At the PBEsol ΔSCF on r²SCAN+rVV10 geometries level, a C atom (in C8H8O2Ru; bonded to H, 2 C and Ru; one of 4 alike) of the adsorbed product of the step Ru(chd)(CO)3 → Ru(chd)(CO)2* + CO (chd = 1,3-cyclohexadiene) on α-cristobalite SiO2(101) slab with single (Q3) silanols at a coverage of 4.9 nm⁻² (adsorbate coverage of 0.61 per nm²) (remark: not checked against measurements; the product may have lower forms) shows a core-level C 1s binding-energy shift (relative to C bonded to H, 2 C and Ru in gaseous Ru(chd)(CO)3, 1.43, 1.51 and 2.22 Å from its heavy neighbours) of -0.34 eV.